| Formula | Symmetry | Case | Functional | Remark | Result | measured |
|---|---|---|---|---|---|---|
| ordered HgS0.25Se0.25Te0.5 | P3m1 | - | PBEsol | - | average volume per atom 30.7 Å3/atom | - |
| WTa4C2N3 | P3m1 | - | LDA | - | average volume per atom 10.6 Å3/atom | - |
| Ta2FeCoPt4 intermetallic | Cmmm | - | r2SCAN | - | lowest ω_opt(Γ) (< 0 if imaginary) 78.83 cm-1 | - |
| yttrium scandium silver oxide Y2ScAg3O6 | C2/m | - | WC | doubtful: it includes the strain energy of another functional's geometry | E_form -2.31 eV per atom | - |
| MgCd6Se3Te4 | R3m | - | PBEsol | - | incompressibility 44 GPa | - |
| NaCl-type yttrium arsenide | - | - | optB86b-vdW | - | computed bandgap energy 0.00 eV | - |
| Nb3Ni2 | I4/mmm | on the lattice of Nb3Pd2 | HSE06 | - | N(E) within ~0.2 eV of EF 0.769 states/eV per atom | - |
| Sr3CaMg2 | P4/mmm | - | LDA | - | computed bandgap energy 0.00 eV | - |
| manganese aluminum fluoride MnAlF5 | Immm | (100) biaxial strain, ε = +0.8% | HSE06 | - | largest single-site spin moment (m_max) 4.424 μB; strain energy per atom 1.117 meV per atom; mean in-plane stress σ∥ (positive = tensile) 1.790 GPa | unstrained MnAlF5 (phase not stated): ordered moment = 4.05 μB (for Mn, 1.2 K) |
| barium titanium manganese selenide Ba2TiMnSe6 | P-3m1 | (0001) biaxial strain, ε = +1.5% | HSE06 | not the ground state | computed bandgap energy 0.00 eV | - |
| VZn | P21/m | - | HSE06 | - | E_form 0.01 eV per atom | - |
| WZ indium phosphide | - | strained +1.5% in shear between [11-20] and [0001] | Vashishta (force field) | - | strain energy per atom 0.542 meV per atom; shearing stress (τ) 0.434 GPa | - |
| lutetium lithium fluoride LuLi5F8 | I-4m2 | - | PBEsol | - | G_VRH 37.20 GPa; polycrystalline Young's modulus (Hill) 96.29 GPa; second-order elastic constant C11 133.4 GPa; second-order elastic constant C12 44.85 GPa; second-order elastic constant C13 48.71 GPa; second-order elastic constant C33 152.2 GPa | - |
| ordered Cs0.5Na0.5MgAs0.75P0.25 | I4mm | 4 GPa | r2SCAN | without LO-TO splitting | top zone-centre optical mode 383 cm-1 | - |
| ruthenium ditelluride | Pa-3 | 2 GPa | PBEsol | - | G_VRH 86.41 GPa; polycrystalline Young's modulus (Hill) 215.6 GPa; second-order elastic constant C11 290.3 GPa; second-order elastic constant C12 68.35 GPa; second-order elastic constant C44 73.04 GPa; polycrystalline Poisson's ratio ν (Hill average) 0.247 | - |
| Cu2InAuSn2 intermetallic | P-4m2 | - | HISS+SOC | - | computed bandgap energy 0.00 eV | - |
| TaAg2In | P4mm | - | PBEsol | - | intrinsic resistivity at 300 K 14.5 μΩ·cm | - |
| barium gold silicide BaAu3Si | I4mm | - | PET-MAD-S 1.6 (machine-learned potential) | without LO-TO splitting | top zone-centre optical mode 307 cm-1 | - |
| Mo4AlPt3 intermetallic | Amm2 | - | r2SCAN | - | E_form -0.32 eV per atom | - |
| Ga3GeCN3 | Pm | - | mBEEF | - | computed minimum direct band gap 2.457 eV | - |
| Ca4N2HI | R-3m | - | r2SCAN | - | electron effective mass m* 0.77 m_0 | - |
| K2RbTeF | P4/mmm | - | r2SCAN | - | E_form -1.93 eV per atom | - |
| Zr2TiSn intermetallic | P4/mmm | - | SevenNet-l3i5 (machine-learned potential) | - | second-order elastic constant C44 38.08 GPa; polycrystalline Poisson's ratio ν (Hill average) 0.389 | - |
| In3BiS2Te4 | R3m | - | HSE06+D3(BJ) | - | E_form -0.38 eV per atom | - |